DFT results

r2SCAN+rVV10 gives Ca₃BN₂I₃ [R32, no. 155] a number of 2p electrons per boron atom in filled states of 1.5, an occupied B 2p band centre relative to the VBM of -2.63 eV, a number of 2p electrons per nitrogen atom in filled states of 4.5, an occupied N 2p band centre relative to the VBM of -1.75 eV, a number of 5p electrons per iodine atom in filled states of 5.7 and an occupied I 5p band centre relative to the VBM of -1.61 eV. r²SCAN gives ordered LaIn₀.₁₂₅Al₀.₈₇₅O₃ [Pm3̄m, no. 221] a number of 5d electrons per lanthanum atom in filled states of 1.1, an occupied La 5d band centre relative to the VBM of -2.60 eV, a number of 4f electrons per lanthanum atom in filled states of 0.2, an occupied La 4f band centre relative to the VBM of -1.63 eV, a number of 5s electrons per indium atom in filled states of 0.4 and an occupied In 5s band centre relative to the VBM of -6.18 eV. r2SCAN+rVV10 predicts that CsC₃N₃Se₃ [C2/c, no. 15] has a number of 4p electrons per selenium atom in filled states of 3.9 and an occupied Se 4p band centre relative to the VBM of -2.68 eV. r²SCAN predicts that CoNi2AgN [P4/mmm] has a number of 2p electrons per nitrogen atom in filled states of 4.3 and a barycentre of the filled part of the N 2p band referenced to the Fermi energy of -6.50 eV. r²SCAN predicts that AlWGe [I4mm, no. 107] has a number of 4p electrons per germanium atom in filled states of 2.8 and a barycentre of the filled part of the Ge 4p band referenced to the Fermi energy of -3.80 eV. r2SCAN+rVV10 gives TiAt₂Br [Amm2, no. 38] a number of 3d electrons per titanium atom in filled states of 2.7, an occupied Ti 3d band centre relative to the VBM of -2.45 eV, a number of 6p electrons per astatine atom in filled states of 5.2, an occupied At 6p band centre relative to the VBM of -2.69 eV, a number of 4p electrons per bromine atom in filled states of 5.3 and an occupied Br 4p band centre relative to the VBM of -4.26 eV. r²SCAN gives MnCo2AuN [P4/mmm] a number of 3d electrons per manganese atom in filled states of 5.5, a barycentre of the filled part of the Mn 3d band referenced to the Fermi energy of -3.10 eV, a number of 3d electrons per cobalt atom in filled states of 7.7, a barycentre of the filled part of the Co 3d band referenced to the Fermi energy of -2.44 eV, a number of 5d electrons per gold atom in filled states of 9.7 and a barycentre of the filled part of the Au 5d band referenced to the Fermi energy of -5.21 eV. r2SCAN+U predicts that NpRb₂Br₆ [P4/mnc, no. 128] has a number of 4p electrons per rubidium atom in filled states of 6.0, an occupied Rb 4p band centre relative to the VBM of -9.37 eV, a number of 6d electrons per neptunium atom in filled states of 2.3, a number of 5f electrons per neptunium atom in filled states of 3.8, an occupied Np 5f band centre relative to the VBM of -0.79 eV and a number of 4p electrons per bromine atom in filled states of 5.4. r2SCAN+rVV10 predicts that C₃₀H₁₈N₄O₆ [P1, no. 1] has a number of 2p electrons per carbon atom in filled states of 2.7, an occupied C 2p band centre relative to the VBM of -5.06 eV, a number of 1s electrons per hydrogen atom in filled states of 0.7, an occupied H 1s band centre relative to the VBM of -6.03 eV, a number of 2p electrons per oxygen atom in filled states of 4.3 and an occupied O 2p band centre relative to the VBM of -4.35 eV. r2SCAN+rVV10 gives C₇H₆CuN₄ [Cmcm, no. 63] a number of 1s electrons per hydrogen atom in filled states of 0.7 and an occupied H 1s band centre relative to the VBM of -6.49 eV. r²SCAN predicts that LaCaON [P4/mmm, no. 123] has a number of 5d electrons per lanthanum atom in filled states of 1.5, an occupied La 5d band centre relative to the VBM of -2.61 eV, a number of 4f electrons per lanthanum atom in filled states of 0.2, an occupied La 4f band centre relative to the VBM of -1.93 eV, a number of 2p electrons per oxygen atom in filled states of 5.1 and an occupied O 2p band centre relative to the VBM of -3.61 eV. r2SCAN+U predicts that CrCuKF₆ [Pnma, no. 62] has a number of 3p electrons per potassium atom in filled states of 6.0, an occupied K 3p band centre relative to the VBM of -11.35 eV, a number of 3d electrons per copper atom in filled states of 9.1, an occupied Cu 3d band centre relative to the VBM of -3.60 eV, a number of 3d electrons per chromium atom in filled states of 3.9 and an occupied Cr 3d band centre relative to the VBM of -2.13 eV. r²SCAN predicts that niobium digermanide [I4/mmm, no. 139] has a number of 4d electrons per niobium atom in filled states of 4.4, a barycentre of the filled part of the Nb 4d band referenced to the Fermi energy of -2.04 eV, a number of 4s electrons per germanium atom in filled states of 1.3, a barycentre of the filled part of the Ge 4s band referenced to the Fermi energy of -8.14 eV, a number of 4p electrons per germanium atom in filled states of 2.6 and a barycentre of the filled part of the Ge 4p band referenced to the Fermi energy of -3.28 eV. r²SCAN predicts that Sn₃AlAg₄Sr₂ [P4̄m2, no. 115] has a number of 4d electrons per silver atom in filled states of 9.8, a barycentre of the filled part of the Ag 4d band referenced to the Fermi energy of -5.18 eV, a number of 3p electrons per aluminum atom in filled states of 2.4, a barycentre of the filled part of the Al 3p band referenced to the Fermi energy of -2.67 eV, a number of 5s electrons per tin atom in filled states of 1.6 and a barycentre of the filled part of the Sn 5s band referenced to the Fermi energy of -7.42 eV. r²SCAN predicts that Zn₂YLaAs₂O₂ [P4mm, no. 99] has a number of 2p electrons per oxygen atom in filled states of 4.8 and an occupied O 2p band centre relative to the VBM of -4.05 eV. r²SCAN gives La2IrGa12 [P4/nbm] a number of 5d electrons per lanthanum atom in filled states of 2.2, a barycentre of the filled part of the La 5d band referenced to the Fermi energy of -2.65 eV, a number of 4f electrons per lanthanum atom in filled states of 0.2, a barycentre of the filled part of the La 4f band referenced to the Fermi energy of -1.54 eV, a number of 5d electrons per iridium atom in filled states of 8.1 and a barycentre of the filled part of the Ir 5d band referenced to the Fermi energy of -2.94 eV.